Calculations on Pt5CoNb2 (Amm2, orthorhombic) with r²SCAN yield a magnitude of m_s(Co) with SOC of 1.90 μB.

Measurements on Mg3(BO3)2 (kotoite) find a refractive index of 1.653 (at 589 nm, single value for biaxial crystal). Calculations on Mg3(BO3)2 (R-3c) with r2SCAN shifted to the HSE06 gap yield an ordinary refractive index at 589 nm of 1.70 and a refractive index along the c axis at 589 nm of 1.63.

With r²SCAN, we obtain for Li2SeO4·H2O (P21, monoclinic) an EFG V_zz (Se) of -1.77 ×10²¹ V/m² and a η_Q(Se) of 0.19.

With r²SCAN, we obtain for Au6Ca5 (Immm, orthorhombic) an interband contribution to ε_2 at 0.5 eV of 53, an interband contribution to ε_2 at 0.75 eV of 26, an interband contribution to ε_2 at 1 eV of 13, an interband contribution to ε_2 at 1.25 eV of 8.3, an interband contribution to ε_2 at 1.5 eV of 6.9 and an interband contribution to ε_2 at 2 eV of 9.0.